1. GePt (space group No. 194), in the NiGe lattice: TASK density of electronic states g(E) within roughly 0.2 eV on either side of the Fermi level 0.234 states/eV per atom
2. Mo (space group No. 229): r²SCAN+rVV10 density of electronic states g(E) within roughly 0.2 eV on either side of the Fermi level 0.566 states/eV per atom, average electron speed at the Fermi level 8.420 10⁵ m/s
3. AgGd2Zn (space group No. 123), (001) plane strained biaxially by +1%: MS-B86bl density of electronic states g(E) within roughly 0.2 eV on either side of the Fermi level 0.734 states/eV per atom, average electron speed at the Fermi level 3.550 10⁵ m/s, spin polarization around the Fermi energy 18.61 %, largest on-site spin moment 7.004 μ_B
4. Pb4Pd3 (space group No. 12): MS-B86bl density of electronic states g(E) within roughly 0.2 eV on either side of the Fermi level 0.438 states/eV per atom
5. Ta2PdSi2 (space group P4/mbm): PBEsol density of electronic states g(E) within roughly 0.2 eV on either side of the Fermi level 0.496 states/eV per atom
6. CdF6LiRb2 (space group No. 225), (001) plane strained biaxially by +0.5%: OFR2 density of electronic states g(E) within roughly 0.2 eV on either side of the Fermi level 0.743 states/eV per atom
7. NV4 (space group No. 221), (110) plane strained biaxially by -0.5%: r2SCAN density of electronic states g(E) within roughly 0.2 eV on either side of the Fermi level 1.130 states/eV per atom, E(ε) − E(0) -0.383 meV atom⁻¹, ⟨σ∥⟩ (tension positive) 0.922 GPa
8. Au6CoMnPd (space group No. 8): LDA density of electronic states g(E) within roughly 0.2 eV on either side of the Fermi level 0.919 states/eV per atom, spin polarization around the Fermi energy -66.65 %, largest on-site spin moment 3.946 μ_B